Crystal  Case  Theory  Remark  Result
amorphous In-Ga-Zn oxide (In:Ga:Zn = 2:1:3)  In atom (bonded to 6 O at 2.11 to 2.24 Å), defect-free, quenched sample 3  r²SCAN  such values missed their lab check, which had only other elements; a learned potential made the glass  nuclear quadrupole interaction constant C_Q(¹¹⁵In) -172 MHz; asymmetry parameter η of the electric field gradient tensor 0.67
third transition state in the aqueous cleavage of the Si-Si bond of SiH2(NH2)-SiH3 (a cluster model of silicon-rich nitride) by HF  3 further explicit waters, etchant at 1 mol/L, associative path; at this point: Si-Si breaks  B3LYP-D4/C-PCM  -  length of the Si–Si bond to the leaving group 3.207 Å; imaginary frequency magnitude 88 cm-1